First-principles data

Compound	Space group	Case	Theory	Nearest-neighbour Pt–As distance, charge state +3 [Å]	Nearest-neighbour Pt–As distance, charge state 0 [Å]
α-arsenic(III) telluride	C2/m	Pt interstitial (Pt_{i})	HSE06	2.46	2.47